Computed values

TaNbC<sub>2</sub> (R-3m, no. 166) was studied in PBEsol, where its density of electronic states g(E) within roughly 0.2 eV on either side of the Fermi level equals 0.332 states/eV per atom and its avg. Fermi velocity v<sub>F</sub> equals 7.582 10⁵ m/s. Within PBE, Hf<sub>2</sub>ZrCr<sub>2</sub>N<sub>5</sub> (I4/mmm, no. 139) is found to have a density of electronic states g(E) within roughly 0.2 eV on either side of the Fermi level of 0.375 states/eV per atom and a degree of spin polarisation around E<sub>F</sub> of 21.26 %. MnFe<sub>2</sub> (P-3m1, no. 164) (-4.5% equibiaxial strain in (0001)) was studied in LDA, where its density of electronic states g(E) within roughly 0.2 eV on either side of the Fermi level equals 1.503 states/eV per atom, its avg. Fermi velocity v<sub>F</sub> equals 3.211 10⁵ m/s, its elastic strain energy equals 107.8 meV/atom and its mean in-plane stress σ<sub>∥</sub> (positive = tensile) equals -42.86 GPa. FeB-type MnB (Pnma) was studied in MS2, where its density of electronic states g(E) within roughly 0.2 eV on either side of the Fermi level equals 0.382 states/eV per atom, its degree of spin polarisation around E<sub>F</sub> equals 23.22 % and its maximum atom-resolved spin moment equals 1.982 μB. SiGe (P6<sub>3</sub>/mmc, no. 194) was studied in PBEsol, where its density of electronic states g(E) within roughly 0.2 eV on either side of the Fermi level equals 0.364 states/eV per atom, its avg. Fermi velocity v<sub>F</sub> equals 11.19 10⁵ m/s, its G<sub>H</sub> equals 27.72 GPa, its Young's modulus (Voigt–Reuss–Hill average) equals 74.75 GPa and its energy difference ΔE with respect to the P-3m1 phase equals 244.2 meV/atom. Ti<sub>2</sub>O<sub>3</sub> (R-3c, no. 167) (lattice fixed to that of V<sub>2</sub>O<sub>3</sub>) was studied in r²SCAN+rVV10, where its density of electronic states g(E) within roughly 0.2 eV on either side of the Fermi level equals 0.477 states/eV per atom. CoCu (P4/nmm) was studied in PBEsol, where its density of electronic states g(E) within roughly 0.2 eV on either side of the Fermi level equals 0.867 states/eV per atom, its avg. Fermi velocity v<sub>F</sub> equals 3.469 10⁵ m/s, its degree of spin polarisation around E<sub>F</sub> equals -65.73 % and its maximum atom-resolved spin moment equals 1.657 μB. Within r2SCAN, Fe<sub>4</sub>C (Pm-3m, no. 221) (lattice fixed to that of Fe<sub>4</sub>N) is found to have a density of electronic states g(E) within roughly 0.2 eV on either side of the Fermi level of 0.677 states/eV per atom, a degree of spin polarisation around E<sub>F</sub> of -64.48 % and a maximum atom-resolved spin moment of 3.148 μB. FePt2Ni (P4/mmm) (at 3 GPa) was studied in PBEsol, where its density of electronic states g(E) within roughly 0.2 eV on either side of the Fermi level equals 0.830 states/eV per atom, its avg. Fermi velocity v<sub>F</sub> equals 3.459 10⁵ m/s, its degree of spin polarisation around E<sub>F</sub> equals -53.86 % and its maximum atom-resolved spin moment equals 3.190 μB. Within PBE, Mo<sub>6</sub>GaAs (Pm-3, no. 200) (+1% equibiaxial strain in (001)) (remark: doubtful) is found to have a density of electronic states g(E) within roughly 0.2 eV on either side of the Fermi level of 0.482 states/eV per atom. NbCrGe (P-62m, no. 189) ([0001] axis strained by +4.5%, remaining dimensions unchanged) was studied in PBE, where its density of electronic states g(E) within roughly 0.2 eV on either side of the Fermi level equals 0.637 states/eV per atom. TiMoS<sub>4</sub> (Cm, no. 8) was studied in r²SCAN+D3(BJ), where its density of electronic states g(E) within roughly 0.2 eV on either side of the Fermi level equals 0.547 states/eV per atom.